We ran HSE06 on a (100)-oriented La2Ni2Zn surface (Immm) (6.5 Å slab) and found that its WF is 2.70 eV.
We ran GAM on a neutral missing O atom (site 1 of 2) in AgO6Sr5 (C2/m) (supercell of 36 atoms) and found that its electronic density of states near the Fermi level (within about 0.4 eV) is 0.377 states/eV per atom.
We ran r²SCAN on a neutral missing Sb atom in Ba2Mg4SbSn3 (P-4m2) (supercell of 40 atoms) and found that its mean radial displacement of the defect's first coordination shell (positive outward) is -0.089 Å and its greatest distance moved by any host atom is 0.089 Å.
We ran PBEsol on the (100) surface of PtAl3 (Pnma) (13.7 Å film) and found that its avg. NN distance r_NN is 2.504 Å, its slab thickness between the outermost nuclei is 12.02 Å and its minimum interatomic distance is 2.467 Å.
We ran PBEsol on Cl6TaTl2 (P-3m1) and found that its K_0 is 13 GPa.
When Ag2O4PdPt (P2/m) is calculated with MACE-MPA-0 (machine-learned potential), the polycrystalline shear wave velocity is 1.749 km/s and the θ_D from the mean sound velocity is 242.6 K.
We ran r²SCAN on an Y atom occupying a Nb lattice site in zeta-Nb2O5 (sublattice concentration 1/8) and found that its total spin magnetic moment of the cell is 2 Bohr magnetons and its largest atomic spin magnetic moment is 0.665 Bohr magnetons.
We ran r²SCAN on a neutral Se self-interstitial in AsCuGeSe (R3m) (supercell of 28 atoms) and found that its electronic density of states near the Fermi level (within about 0.4 eV) is 0.295 states/eV per atom.
We ran SG4 on a (110)-oriented Al5Co4Ni surface (P4/mmm) (6.0 Å slab) and found that its WF is 4.80 eV.
When a (010)-oriented BCoNi surface (Fdd2) (9.2 Å slab) is calculated with LDA (remark: doubtful: it includes the strain energy of another functional's geometry), the specific surface energy is 2.81 J/m^2.
We ran EAM (force field) on TiW3 (R-3m) and found that its V/N is 16.3 A^3/atom.
When AlAsC2Mn4 (P-6m2) is calculated with r²SCAN, the magnetization M is 1.13 μB per atom.